Calculated properties

At the DFT-HSE06 level, CsH2O8P2Sc in P21/c (uniaxial strain ε = +1.5% along [100]) (remark: doubtful) shows a reciprocal of the direction-averaged inverse hole effective mass of 3.154 m0.
At the optPBE-vdW level, C10H8Cl2F2N2Pt in P-1 (at 1.5 GPa) (remark: doubtful) shows a reciprocal of the direction-averaged inverse hole effective mass of 6.992 m0.
At the DFT-r2SCAN level, O4Pb2Ti in I4/mmm shows a reciprocal of the direction-averaged inverse hole effective mass of 0.435 m0.
At the optB86b-vdW level, CGeO4 in I-4 (remark: doubtful) shows a reciprocal of the direction-averaged inverse hole effective mass of 3.755 m0.
At the DFT-PBEsol level, Ag3InO8P2 in C2/m ((001) plane strained biaxially by +1.5%) (remark: doubtful) shows a reciprocal of the direction-averaged inverse hole effective mass of 4.507 m0.
According to GLLB-SC, B8 BeSe (at 2 GPa) has a reciprocal of the direction-averaged inverse hole effective mass of 0.401 m0.
According to vdW-DF2, SSc2Se2 in R3m has a reciprocal of the direction-averaged inverse hole effective mass of 0.514 m0, a modulus of rigidity (Hill average) of 16.47 GPa, a Hill Young's modulus E_H of 42.18 GPa, an elastic modulus C11 of 95.28 GPa and an elastic modulus C12 of 26.87 GPa.
At the DFT-r2SCAN level, ZrRuFeGe in F-43m shows a reciprocal of the direction-averaged inverse hole effective mass of 0.206 m0 and a median ħω of optical transitions of 2.529 eV.